Calculated properties

- Si(111) slab with F surface coverage of 10.4 atoms per square nanometre, built from the bare (2×2) surface with adatoms and rest atoms, simulation cell with a 1.53 nm² cross-section parallel to the surface: r2SCAN+rVV10 (remark: a rebuilt layer, which a real surface needn't reach; from a provisional projection) avg. ICOHP (Si–Si back bonds, intact), before modification, surface Si binding 1 added F -5.13 eV, bond-averaged ICOHP for intact back bonds from surface Si with 1 added F to neighboring Si, after modification -5.69 eV